With DFT-r2SCAN, we obtain for tetragonal NiCoBa2Se4 (P4mm) (constrained to the Ba2CoNiS4 lattice) a calculated energy gap of 0.00 eV.